Computed values

[DFT (r2SCAN)] crystalline HfTiN2 electrode on ZrO2, with 7 O/nm² at the interface (remark: a learned potential made the glass; this method failed its lab check): WF_eff = 4.734 eV
[DFT (r2SCAN)] W3Co electrode on HfSiO4 (remark: a learned potential made the glass; this method failed a lab check: effective work function on HfO₂): WF_eff = 4.236 eV
[DFT (r2SCAN)] AuNi on amorphous HfO2 (remark: a learned potential made the glass; this method failed a lab check: effective work function on HfO₂): WF_eff = 4.607 eV
[DFT (r2SCAN)] crystalline Ti3NbC4 electrode on HfO2 (remark: a learned potential made the glass; this method failed its lab check): WF_eff = 4.394 eV
[DFT (r2SCAN)] crystalline Ti3WN4 on amorphous Al2O3 with 7 O/nm² between them (remark: a learned potential made the glass; this method failed its lab check): WF_eff = 5.821 eV
[DFT (r2SCAN)] crystalline NbAlN2 electrode on ZrO2, with 4.5 O/nm² at the interface (remark: a learned potential made the glass; this method failed its lab check): WF_eff = 4.063 eV
[DFT (r2SCAN)] CoMg electrode on HfO2 (remark: a learned potential made the glass; this method failed a lab check: effective work function on HfO₂): WF_eff = 3.222 eV
[DFT (r2SCAN)] IrSi3 electrode on HfO2 (remark: a learned potential made the glass; this method failed a lab check: effective work function on HfO₂): WF_eff = 3.761 eV
[DFT (r2SCAN)] crystalline NbTiC2 on amorphous HfO2 (remark: a learned potential made the glass; this method failed its lab check): WF_eff = 4.171 eV
[DFT (r2SCAN)] crystalline WAlC2 electrode on HfO2, with 4.5 O/nm² at the interface (remark: a learned potential made the glass; this method failed its lab check): WF_eff = 4.006 eV
[DFT (r2SCAN)] crystalline MoAlN2 electrode on HfSiO4, with 7 O/nm² at the interface (remark: a learned potential made the glass; this method failed its lab check): WF_eff = 5.179 eV
[DFT (r2SCAN)] Pt3Zr on amorphous SiO2 (remark: a learned potential made the glass): WF_eff = 4.509 eV, separated-electrode WF = 4.523 eV, rigid work of separation = 0.862 J m⁻²
[DFT (r2SCAN)] W3Ti electrode on Al2O3 (remark: a learned potential made the glass; this method failed a lab check: effective work function on HfO₂): WF_eff = 3.979 eV
[DFT (r2SCAN)] crystalline Zr3V electrode on ZrO2 (remark: a learned potential made the glass; this method failed its lab check): WF_eff = 3.626 eV
[DFT (r2SCAN)] largely disordered Al3Ni electrode on ZrO2, with 2 O/nm² at the interface (remark: a learned potential made the glass; this method failed its lab check): WF_eff = 3.776 eV
[DFT (r2SCAN)] largely disordered Ba on amorphous Al2O3 with 7 O/nm² between them (remark: a learned potential made the glass; this method failed its lab check): WF_eff = 3.115 eV
[DFT (r2SCAN)] Co3Os on amorphous ZrO2 (remark: a learned potential made the glass; this method failed a lab check: effective work function on HfO₂): WF_eff = 4.463 eV
[DFT (r2SCAN)] largely disordered LaNb electrode on ZrO2, with 4.5 O/nm² at the interface (remark: a learned potential made the glass; this method failed its lab check): WF_eff = 3.429 eV
[DFT (r2SCAN)] Sb3Co electrode on HfO2 (remark: a learned potential made the glass; this method failed a lab check: effective work function on HfO₂): WF_eff = 4.653 eV
[DFT (r2SCAN)] Pb3In electrode on Al2O3 (remark: a learned potential made the glass; this method failed a lab check: effective work function on HfO₂): WF_eff = 3.980 eV
[DFT (r2SCAN)] W3Mo electrode on HfO2 (remark: a learned potential made the glass; this method failed a lab check: effective work function on HfO₂): WF_eff = 3.823 eV
[DFT (r2SCAN)] Sn3Ni electrode on HfO2 (remark: a learned potential made the glass; this method failed a lab check: effective work function on HfO₂): WF_eff = 4.216 eV
[DFT (r2SCAN)] crystalline ReZr electrode on Al2O3, with 2 O/nm² at the interface (remark: a learned potential made the glass; this method failed its lab check): WF_eff = 3.544 eV
[DFT (r2SCAN)] largely disordered Au3Zr on amorphous Al2O3 with 2 O/nm² between them (remark: a learned potential made the glass; this method failed its lab check): WF_eff = 4.018 eV